Computed values

B1 P1, isolated sheet, two monolayers stacked with a 180° twist, boron over hollow sites | r2SCAN+rVV10 | calculated smallest direct gap 0.665 eV
Ge1 O8 Si1 Sn2 (space group Cmmm) | GW (G₀W₀@PBE) | calculated band gap 3.33 eV
As2 Ba1 Ni1 Pd1 (space group P2/m), superlattice, 2/2 stacking | GGA-PBE | volume 21.4 Å³ per atom
Hf1 S1 Se1 (space group P3̄m1), superlattice, 4/4 stacking | PBE+D3(BJ) | elastic constant C44 13.49 GPa | Poisson's ratio (Hill average) 0.210
Ga1 N2 Y1 (space group P3m1) | PET-MAD-S 1.6 (machine-learned potential) | formation energy -1.03 eV per atom
In1 Se1, isolated sheet, bilayer, 180° twist, Se on top of Se | PBEsol+D3(BJ) | electron affinity 4.42 eV
Bi2 Mn1 Te4, isolated sheet, bilayer, parallel stacking, Te over Bi | PBE+D3(BJ) | largest spin moment on one atom 4.168 μB | binding energy of the two layers 0.392 J/m²
Ga1 O4 P1 (space group I4̄) | GGA-PBEsol | lattice constant a 4.933 Å | lattice constant c 7.428 Å | density 3.025 g/cm³ | mean distance to the nearest neighbour 1.589 Å | mean distance from Ga to its 4 nearest neighbours 1.825 Å; vs observed: Ga1 O4 P1 (P3121): density 3570 kg/m³, or 3.57 g/cm³
Br1 Cl1 Cs1 I1 Sn1 (space group Pmmm), superlattice, 1/1 stacking | MS2 | electron effective mass 0.07 electron masses
Cs2CdPbBr3Cl3 (space group R-3m), 2 + 2 superlattice | GGA-PBEsol | hole mass (harmonic mean over directions) 0.553 m_e
C2 Hf1 Ti1 (space group P4/mmm) | PET-MAD-S 1.6 (machine-learned potential) | volume 11.4 Å³ per atom
half-Heusler MgCuSn | PET-OMat-S (machine-learned potential) | formation energy -0.19 eV per atom
Pt1 Se1 Te1 (space group P3m1) | r²SCAN | density of states within about 0.4 eV of the Fermi level 0.286 states/eV per atom
Ge2 Pd1 Pt3 Si2 (space group Pm), superlattice, 1/1 stacking | PET-OMat-S (machine-learned potential) | highest zone-centre vibration of the computed cell 356.3 cm⁻¹
V6NiSi (space group P-4m2), 2 + 2 superlattice | GGA-PBE (remark: doubtful: it includes the strain energy of another functional's geometry) | formation energy -0.30 eV per atom
Al1 As1 Ga1 P1 (space group Pmm2), superlattice, 1/1 stacking | GLLB-SC | hole mass (harmonic mean over directions) 0.261 m_e